{"formula": "zircon ScVO4", "case": "temperature: 1200", "xc": "PET-MAD corrected by r2SCAN", "difference between the largest and the smallest expansion along the cell's axes, from 300 K to 1200 K, in dynamics under a potential corrected by DFT [10⁻⁶/K]": 7.4, "size of the mean linear thermal expansion from 300 to 1200 K [10⁻⁶/K]": 8.6}
{"formula": "AcVO4", "sg": "I41/amd", "case": "temperature: 1200", "xc": "PET-MAD corrected by r2SCAN", "difference between the largest and the smallest expansion along the cell's axes, from 300 K to 1200 K, in dynamics under a potential corrected by DFT [10⁻⁶/K]": 8.9, "size of the mean linear thermal expansion from 300 to 1200 K [10⁻⁶/K]": 3.4}